| Compound | Space group | Case | Functional | Smallest principal hole effective mass (HSE06) [m_e] | Largest eigenvalue of the HSE06 hole effective mass tensor [m_e] | Assured hole density-of-states effective mass (HSE06) [m_e] | p-type Fermi surface complexity factor calculated with the HSE06 hybrid functional | Assured hole complexity factor calculated with the HSE06 hybrid functional | Smallest HSE06 direct gap between the top two valence bands near the band edge [eV] |
|---|---|---|---|---|---|---|---|---|---|
| CdCu₂S₂SnTe₂ | C2 | carriers: holes | hybrid DFT (HSE06) | 0.65 | 0.85 | 0.80 | 1.2 | 1.2 | 0.02 |